{"compound": "adsorbate-free anatase TiO2(101)", "system": "ordered monolayer of the carboxylic acid C9H18O2 (R-COOH → RCOO* + H*, R = octyl, H* on a surface anion)", "method": "BEEF-vdW on rev-vdW-DF2 geometries", "remark": "this kind of calculation missed its lab check; at one density or more, protons moved, so the layer isn't quite the equation's product", "coverage Γ of lowest E per molecule (tested at 2.58, 3.45 and 5.17) [molecules/nm²]": 3.45}
{"compound": "electron-impact ion-pair formation from gas-phase IrH(CO)4 giving Ir(CO)4⁺ and H⁻", "method": "PBE0-D3(BJ)//ωB97X-D3(BJ)", "remark": "not checked against measurements", "minimum energy thermochemically required for the reaction at 0 K [eV]": 9.41}
{"compound": "gaseous Ni(EtCp)2", "method": "PBE0-D3(BJ)", "permanent dipole moment [D]": 0.51, "HOMO level [eV]": -5.02, "calculated HOMO/LUMO gap, ΔEH-L [eV]": 4.19, "zero-point vibrational energy (ZPVE) [kJ/mol]": 735.7, "standard-state entropy at 298 K [J/(mol K)]": 525, "harmonic wavenumber of the strongest infrared band [1/cm]": 3127}
{"compound": "rock salt GaN with Ca on 4.17% of the cation sites and Zr on 4.17% of the cation sites", "system": "stress-free, one quasi-random Ga44Ca2Zr2N48 cell", "method": "r²SCAN+rVV10", "mean atomic charge of Ga from Bader analysis [e]": 1.74, "mean atomic charge of Zr from Bader analysis [e]": 2.41, "mean atomic charge of Ca from Bader analysis [e]": 1.43, "mean atomic charge of N from Bader analysis [e]": -1.75}
{"compound": "CH3CHCHC* → CH2CHCHC* + H* on Rh(211)", "method": "r²SCAN+rVV10//rev-vdW-DF2", "remark": "not checked against measurements; the slab's lower magnetic state isn't used", "reaction energy E_rxn, non-interacting separate adsorbates [eV]": -0.45}
{"compound": "reaction Ru(C2H5)Cp(CO)2* → Ru(C2H4)Cp(CO)2* + H* on Ru(0001) precovered with 5.0 C2H5 per nm²", "system": "1.59 nm² cell", "method": "harmonic transition-state theory on RPBE//rev-vdW-DF2", "remark": "the layer rearranges into a higher form than its reference, and a lower one may exist; the search may have missed a lower arrangement of the layer; may be too fast, as any rise to the separated fragments isn't counted", "log10(reaction probability per collision from the gas) at 300 °C, site blocking by the layer ignored": -42.4}
{"compound": "ferroelectric orthorhombic hafnium dioxide", "system": "K interstitial", "method": "HSE06 hybrid DFT", "remark": "this charge state isn't settled", "shortest K–O separation, defect charge -1 [Å]": 2.26}
{"compound": "amorphous Ga-Zn-O with Ga:Zn = 1:1", "system": "O vacancy (charge +1; the missing O was bonded to 1 Ga and 2 Zn; nearest metals Ga at 1.6 Å, Zn at 1.6 Å, Zn at 2.5 Å, Ga at 3.3 Å and Ga at 3.3 Å)", "method": "r2SCAN meta-GGA", "remark": "not checked against measurements; a learned potential made the glass; this form is never the stable one in HSE06", "standard deviation of the full EPR spectrum due to In, Ga and H hyperfine splittings [mT]": 50.6, "root-mean-square width of the entire electron spin resonance spectrum arising from indium, gallium and hydrogen hyperfine interactions (neglecting the nucleus that broadens it most) [mT]": 2.9, "PR_spin (fraction of cell, ≈160 atoms)": 0.046}
{"compound": "gaseous IrH2Cl⁺", "system": "doublet, cation of: chlorodihydridoiridium", "method": "ωB97X-D3(BJ)", "ZPE [eV]": 0.462}
{"compound": "clean (111) facet of Cu", "system": "reaction Hf(NMe2)4 → C8H23HfN4* + H* (by C-H scission; Hf(NMe2)4 = tetrakis(dimethylamido)hafnium) at a full inhibitor layer of 1-hexyne (bound by BuCCH → C6H9* + ½ H2; 6.1 per nm²), less one molecule per cell,, 1.48 nm² cell, gas at 10 Pa", "method": "transition-state theory on rev-vdW-DF2//r²SCAN+rVV10", "remark": "not checked against measurements; a surface atom is drawn up, over an unknown barrier; from a constrained structure, not a true saddle; with estimated vibrations", "Arrhenius activation energy for reaction from the adsorbed state (250 °C) [eV]": 3.81, "lg(k/s⁻¹) for the reaction starting from the adsorbed state, 250 °C": -26.8, "log10 of the fraction of impinging molecules that react at 250 °C": -40.1}
{"compound": "uncovered (0001) face of cobalt", "system": "Cl atom (bonded to 3 Co of the surface) of reacted SiHCl3 (split into Cl2Si (on Co), H (on Co) and Cl (on Co)), coverage 1.19 per nm²", "method": "r²SCAN+rVV10", "remark": "other products may be lower", "shortest Cl–Co bond length to the surface [Å]": 2.28, "maximum bond length r_max(Cl–Co_surf) [Å]": 2.40, "perpendicular height above the outermost heavy atom of the adsorbate-free substrate [Å]": 1.9}
{"compound": "(0001) surface of β-Si3N4 covered by 6.0 NH2 and 6.0 NH per nm²", "system": "reaction N-H* + AlMe3 → N-AlMe2* + CH4 (first ligand exchange), 1.50 nm² cell", "method": "r²SCAN+rVV10", "remark": "this method missed its lab check on barriers", "Ea from the adsorbed state [eV]": 1.16, "TS energy vs. separated reactants [eV]": -0.32, "activation energy of the reverse reaction starting from the adsorbed products [eV]": 1.19}